DFT results

PET-OMat-S (machine-learned potential) predicts that the (100) surface of LaTiIr2Ga [I-4m2] (4.1 Å film) has a surface energy of 1.27 J/m2. LDA predicts that the (001) facet of Ag8Sn [I4/mmm, tetragonal] (d_slab = 8.1 Å) (remark: doubtful) has a work function of 4.77 eV. GGA-PBEsol predicts that the (100) surface of HfNbN2 [Pbcm] (12.2 Å film) has a surface energy of 2.74 J/m2. r²SCAN predicts that Mg substituting for Ag in CsAgTeS3 [P21/c] (1 in 4) (remark: doubtful) has a net spin moment of the cell of 1 μB. PET-OMat-S (machine-learned potential) gives the (110) facet of RhPt [I4_1/amd, tetragonal] (d_slab = 8.2 Å) a surface energy of 2.22 J/m2. PET-OMAD-S (machine-learned potential) predicts that the (100) facet of CdZnSSe [Pmn2_1, orthorhombic] (d_slab = 14.2 Å) has a surface energy of 0.35 J/m2. r²SCAN gives GaAlTe3 [Cc, monoclinic] a volume of 32.3 Å³/atom. PET-MAD-S 1.6 (machine-learned potential) predicts that the As_Bi defect in Hf2Ni2GaBi [Fdd2, orthorhombic] (1 out of 4) has a substitution energy of -1.30 eV. r²SCAN gives the (110) surface of MnIr4 [I4/m] (12.7 Å film) (remark: not the ground state) a net moment of 0.75 μB/atom. r²SCAN gives OsRuAl4 [Pmc2_1, orthorhombic] a lattice constant a of 4.155 Å, a lattice constant b of 7.958 Å, a lattice constant c of 5.044 Å, a density of 7.950 g/cm³, a mean distance to the nearest neighbour of 2.570 Å and a mean distance from Ru to its 10 nearest neighbours of 2.638 Å. optB86b-vdW gives Hf substituting for Ti (next to 6 Ga and 6 Ti) in Ti2Ga [Cmcm] (12.5% Hf) a density of states within about 0.4 eV of the Fermi level of 1.011 states/eV per atom. HSE06 predicts that GdSnO [P4/nmm, tetragonal] has a spin polarisation near the Fermi level of 7.28 % and a largest spin moment on one atom of 6.939 μB.